DFT results

cubic HgSe (mercuric selenide) in Pm-3n, cubic was studied in r2SCAN+rVV10, where its ΔH$_{f}$ equals -0.1 eV/atom. In experiments on HgSe (sphalerite, F-43m), the formation enthalpy is -58.6 kJ/mol.
RhBiSb in P21/c was studied in rev-vdW-DF2, where its ΔH$_{f}$ equals -0.3 eV/atom.
Within r2SCANh, monoclinic Cu$_{23}$HgAs$_{7}$PoS$_{32}$ in Cm, monoclinic is found to have a ΔH$_{f}$ of -0.3 eV/atom.
Within r²SCAN, monoclinic NaAcN$_{2}$H$_{2}$ in C2/m, monoclinic is found to have a ΔH$_{f}$ of -0.7 eV/atom.
Within r2SCAN+rVV10, rhombohedral ordered Ba$_{2}$PtHf$_{0.5}$Ti$_{0.5}$O$_{6}$ in R3m, rhombohedral is found to have a ΔH$_{f}$ of -2.7 eV/atom.
monoclinic K$_{2}$HgCd$_{2}$Te$_{4}$ in C2/c, monoclinic was studied in r2SCAN+rVV10, where its ΔH$_{f}$ equals -0.7 eV/atom.
Within r²SCAN, tetragonal Ta$_{5}$W$_{17}$GeAs in I4mm, tetragonal is found to have a ΔH$_{f}$ of -0.1 eV/atom.
Within r2SCAN+rVV10, hexagonal SrLaIn$_{2}$As$_{3}$ in P6$_{3}$mc, hexagonal is found to have a ΔH$_{f}$ of -1.1 eV/atom.
Within r²SCAN, tetragonal Ti$_{8}$N$_{5}$ in P-4m2, tetragonal is found to have a ΔH$_{f}$ of -1.6 eV/atom.
Within r2SCAN+rVV10, trigonal ZnInS$_{2}$ in P-3m1, trigonal is found to have a ΔH$_{f}$ of -0.8 eV/atom.
Within r2SCAN+rVV10, tetragonal Ba$_{2}$YO$_{3}$ in P4/nmm, tetragonal is found to have a ΔH$_{f}$ of -3.1 eV/atom.
orthorhombic Sn$_{5}$GeO$_{12}$ in Pmmm, orthorhombic was studied in r2SCAN+rVV10, where its ΔH$_{f}$ equals -1.9 eV/atom.